Simulation summary

DFT-r2SCAN run on Zr2B3H (0001) (space group No. 166) finished: vacuum work function = 4.03 eV
DFT-r2SCAN run on Sn3Hf5 (0001) (space group No. 193) finished: vacuum work function = 3.42 eV
DFT-r2SCAN run on Hf2ScSrN4 (0001) (space group No. 166) finished: vacuum work function = 3.27 eV
DFT-r2SCAN run on AlNbSb (001) (space group No. 129) finished: vacuum work function = 4.50 eV
DFT-r2SCAN run on Pd2Co2Ta3 (112) (space group No. 139) finished: vacuum work function = 4.29 eV
DFT-r2SCAN run on SnInPd (311) (space group No. 64) finished: vacuum work function = 4.30 eV
DFT-r2SCAN run on GaRu2Sc (111) (space group No. 123) finished: vacuum work function = 4.31 eV
DFT-r2SCAN run on ScB4 (111) (space group No. 127) finished: vacuum work function = 3.72 eV
DFT-r2SCAN run on Mo2Zr2C3 (201) (space group No. 12) finished: vacuum work function = 3.78 eV
DFT-r2SCAN run on Ir2RhO6 (110) (space group No. 136) finished: vacuum work function = 6.19 eV
DFT-r2SCAN run on Mo2W2C3 (120) (space group No. 31) finished: vacuum work function = 4.11 eV
DFT-r2SCAN run on CoFe2Ge (110) (space group No. 216) finished: vacuum work function = 4.63 eV
DFT-r2SCAN run on V5Mn4Fe2 (space group I4/mmm), (110) surface finished: vacuum work function = 4.55 eV
DFT-r2SCAN run on Lu2MnMo2O12 (space group Pbcn), (100) surface finished: vacuum work function = 6.96 eV
DFT-r2SCAN run on Sc6Se5S (131) (space group No. 12) finished: vacuum work function = 2.93 eV
DFT-r2SCAN run on CaTaO3 (space group Pnma), (011) surface finished: vacuum work function = 2.42 eV
DFT-r2SCAN run on Al3W (001) (space group No. 5) finished: vacuum work function = 4.14 eV
r2SCAN+rVV10 run on InRu2Y3 (132) (space group No. 63) finished: vacuum work function = 3.40 eV
DFT-r2SCAN run on YMg4Cu (space group Cmmm), (110) surface finished: vacuum work function = 3.50 eV
DFT-r2SCAN run on ZnCu2Zr (331) (space group No. 225) finished: vacuum work function = 4.31 eV
DFT-r2SCAN run on Zr2RbS3 (01-12) (space group No. 164) finished: vacuum work function = 2.51 eV
DFT-r2SCAN run on Cr (space group Im-3m), (110) surface finished: vacuum work function = 4.67 eV; vs measured: Cr (Im-3m): work function 4.38 eV (mean of literature values, contact potential)
r2SCAN+rVV10 run on TaSeS (100) (space group No. 62) finished: vacuum work function = 5.80 eV
DFT-r2SCAN run on Al2Ga2Zn2Au3Pd3 (0001) (space group No. 164) finished: vacuum work function = 4.54 eV